{"formula": "Ir(cyclo[C(CHCH3)CHCHCHCH])(chd) adsorbed on Ir(211)", "case": "chd: 1,3-cyclohexadiene", "xc": "rev-vdW-DF2", "shortest bond from adsorbate Ir to surface Ir [Å]": 2.69, "shortest bond from adsorbate C to surface Ir [Å]": 2.14, "longest C-C bond length within the adsorbate [Å]": 1.54, "longest Ir-C bond length within the adsorbate [Å]": 2.18}